Computed values

formula & space group & case & functional & m_Au, lowest-energy state [Bohr magnetons] & ground-state relaxation volume [Å3] & d$_{min}$(Au-Zr) in the lowest-energy configuration [angstrom] & d$_{min}$(Au-C) in the lowest-energy configuration [angstrom] \\
\hline
zirconium(IV) carbide & Fm-3m & Au diffusion by exchange with a vacancy, substitutional on the C site, paired with V_C & r²SCAN & 0 & 18.9 & 2.60 & 3.33 \\